At the DFT-HSE06 level, the (112̄0) facet of Y₄ZnC₂Bi in P6̄m2 (9.1 Å film) shows a calculated VBM–CBM gap of 0.0 eV.

According to r2SCAN+rVV10, Na₂LiCoH₆ in P3̄m1 has a calculated VBM–CBM gap of 2.3 eV.

According to DFT-HSE06, inverse perovskite Ba₃PbO has a calculated VBM–CBM gap of 0.0 eV.

At the DFT-HSE06 level, SrHOI in P6₃mc shows a calculated VBM–CBM gap of 4.6 eV.

At the rVV10 level, a sheet of Sn2S3Se in P-1 (1 layer) shows a calculated VBM–CBM gap of 1.1 eV.

Experimentally, Ca2Sn (PbCl2 type, Pnma) has a band gap of 0.9 eV. According to DFT-HSE06, cubic Ca₂Sn in Fm3̄m has a calculated VBM–CBM gap of 1.0 eV.

At the DFT-r2SCAN level, the (110) surface of Sc8PdCu2 in C2/m (13.4 Å film) shows a calculated VBM–CBM gap of 0.0 eV.

At the HSE12s level, Au6Ag2In in C2/m shows a calculated VBM–CBM gap of 0.0 eV.

At the vdW-DF level, the (100) surface of Ba3Sr in C2/m (12.2 Å film) shows a calculated VBM–CBM gap of 0.0 eV.

According to DFT-HSE06, ordered Mg₂.₅Zn₀.₅Ag₂ in P4/mmm has a calculated VBM–CBM gap of 0.0 eV.

According to DFT-HSE06, Nb₃Ga₂C in P4₁32 has a calculated VBM–CBM gap of 0.0 eV.

At the r2SCAN+SOC level, Ba3AuAg3 in C2/m shows a calculated VBM–CBM gap of 0.0 eV.

According to optB86b-vdW, a film, in (001) orientation, of NiAu (about 14 Å thick, with Cu for the outermost Au) has a calculated VBM–CBM gap of 0.0 eV.

At the PBE0-1/3 level, ordered P₂Se₁.₅S₁.₅ in P2₁ shows a calculated VBM–CBM gap of 4.3 eV.

At the DFT-r2SCAN level, the (101̄0) facet of Mg₃Y₃Au₂Cu in P6̄2m (19.6 Å film) shows a calculated VBM–CBM gap of 0.0 eV.

According to optB86b-vdW, the (0001) facet of D019 MoIr₃ (8.7 Å film) has a calculated VBM–CBM gap of 0.0 eV.